Formula & Case & Method & Remark & E(S interstitial or interstitialcy) − E(most stable S state there) [eV] \\
\hline
interphase-boundary diffusion of S along coincidence-matched Cu(111)/Al-terminated α-Al$_2$O$_3$(0001) & matched at 13:4 surface cells, rotated by 13.9°, Al2O3 strained by -4.2% and -4.2% & RPBE & the same calculation in r2SCAN missed its lab check; an idealized interface; metastable, as the host can rebuild around the defect; the cell's two interfaces act on each other across the thin layer & 0.58 \\
S diffusion along the coincidence interface of Rh(111) with bcc Ta(110) & matched at 6:5 surface cells, rotated by 19.5°, Ta strained by -0.4% and -2.4% & RPBE & the same calculation in r2SCAN missed its lab check; an idealized interface; metastable, as the host can rebuild around the defect; the defect probably lies lower away from the interface & 0.87 \\